Computed values

| Crystal | Symmetry | Functional | min. optical phonon freq. at Γ (imag. as negative) [cm⁻¹] |
|---|---|---|---|
| PdPt2S3 | Cmc21 | PET-MAD-S 1.6 (machine-learned potential) | 38.79 |